First-principles data

Hf on Si's site next to interstitial H in alpha-quartz SiO2 (P3221) (charge 0, spin 1/2, about C1 symmetry, nucleus: O with 1 Si at 1.60 Å and 1 Hf at 1.92 Å, 2.3 Å from the atom with the most spin) was studied in r²SCAN on HSE06 geometries (remark: this charge is never the stable one; in a test radical the isotropic part was over 25% off the all-electron value), where its ¹⁷O Fermi contact term equals -45.8 MHz and its anisotropic ¹⁷O hyperfine coupling constant b (A∥ = a + 2b) equals -7.19 MHz. Within DD-PBE0 on HSE06 geometries, a W_{Hf} center in monoclinic HfO2 (charge -2, spin 1, about C1 symmetry, nucleus: O with 2 Hf at 2.01 to 2.04 Å and 1 W at 2.05 Å, 2.05 Å from the atom with the most spin) (remark: this charge is never the stable one) is found to have a ¹⁷O Fermi contact term of -2.99 MHz, an anisotropic ¹⁷O hyperfine coupling constant b (A∥ = a + 2b) of 3.76 MHz, a ¹⁷O C_Q of 1.87 MHz and a site spin magnetisation (Voronoi-cell integration) of 0.096 electrons.